| Compound | Symmetry | System | Functional | Valence band maximum below the vacuum level [eV] |
|---|---|---|---|---|
| tetragonal AgTaO3 (100) | - | 8.3 Å film | HSE06 hybrid DFT | 7.05 |
| Hf1 S2 | R-3m, no. 166 | two-dimensional crystal, 3 layers | rVV10 | 6.51 |
| As1 Cd1 In1 S1 (11-20) | R3m, no. 160 | 12.7 Å film | HSE06 hybrid DFT | 5.72 |
| Mg2STe | R3m | (11-20) surface, 6.4 Å film | DFT (PBEsol) | 5.66 |